Simulation summary

r²SCAN gives the (100) facet of ZnMg2O3 [Cmc2_1, no. 36] (4.9 Å thick layer) a CBM depth below vacuum of 2.55 eV.

LAK gives Cl substituting for S in W2SSeTe2 [P3m1] (1 in 4) (remark: doubtful: it includes the strain energy of another functional's geometry) a substitutional energy of 1.17 eV.

HSE predicts that an In(Al) center in Al4CoFe2 [I4/mmm, no. 139] (1/16 substitution) (remark: doubtful: the average over energy may be far from the value at the Fermi level itself, and can even change the other way) has an electronic density of states near the Fermi level (within about 0.4 eV) of 0.277 states/eV per atom.

r2SCAN+D4 predicts that a Cd(Zn) center (site 1 of 3) in Zn11Ca [I4_1/amd, no. 141] (1/22 substitution) has an electronic density of states near the Fermi level (within about 0.4 eV) of 0.181 states/eV per atom.